crystal & space group & case & functional & result \\
\hline
monoclinic Nb2WS4Se2 & Cm & freestanding sheet, thickness of 2 layers & HISS+SOC & density of electronic states g(E) within roughly 0.2 eV on either side of the Fermi level 0.456 states/eV per atom \\
Ag3Cu & P4/nmm & (001) surface, 15.3 Å film & PBEsol & density of electronic states g(E) within roughly 0.2 eV on either side of the Fermi level 0.286 states/eV per atom \\
tetragonal Cu4Zn5 & I4/mmm & - & r²SCAN+D4 & density of electronic states g(E) within roughly 0.2 eV on either side of the Fermi level 0.204 states/eV per atom \\
Np & Pnma & (001) surface, 8.3 Å film & r2SCAN & density of electronic states g(E) within roughly 0.2 eV on either side of the Fermi level 2.539 states/eV per atom \\
tetragonal NiCu4Al5 & P4/mmm & - & r2SCAN & density of electronic states g(E) within roughly 0.2 eV on either side of the Fermi level 0.209 states/eV per atom \\
tetragonal WIr5Al4 & P4/mmm & (110)-oriented surface, film 4.1 angstroms in thickness & r2SCAN & density of electronic states g(E) within roughly 0.2 eV on either side of the Fermi level 0.763 states/eV per atom \\
orthorhombic Hf2IrSi2 & Immm & (100)-oriented surface, film 3.8 angstroms in thickness & LDA & density of electronic states g(E) within roughly 0.2 eV on either side of the Fermi level 0.885 states/eV per atom \\
rhombohedral PtFeO2 & R-3m & (11-20)-oriented surface, film 8.3 angstroms in thickness & TM & density of electronic states g(E) within roughly 0.2 eV on either side of the Fermi level 0.846 states/eV per atom; spin polarization around the Fermi energy 3.99 %; maximum spin magnetic moment on a single atom 3.563 μ_B \\
FeRh2Ge & - & thin (100)-oriented layer, ≈8-Å-thick layer with the outermost Fe substituted by Mn, indices in the ordered crystal's lattice basis & PBEsol & density of electronic states g(E) within roughly 0.2 eV on either side of the Fermi level 0.730 states/eV per atom; spin polarization around the Fermi energy -11.79 %; maximum spin magnetic moment on a single atom 4.013 μ_B \\
TiCoP & Pnma & (010) surface, 5.3 Å film & r2SCAN & density of electronic states g(E) within roughly 0.2 eV on either side of the Fermi level 0.837 states/eV per atom \\
tetragonal ScTiSi & P4/nmm & (001)-oriented surface, film 7.2 angstroms in thickness & optPBE-vdW & density of electronic states g(E) within roughly 0.2 eV on either side of the Fermi level 0.753 states/eV per atom \\
Fe4Ni5 & - & thin (100)-oriented layer, roughly 11 Å in thickness, a {110} face of the cubic parent, outermost iron substituted with ruthenium & mBEEF & density of electronic states g(E) within roughly 0.2 eV on either side of the Fermi level 0.762 states/eV per atom; spin polarization around the Fermi energy -55.18 %; maximum spin magnetic moment on a single atom 3.016 μ_B \\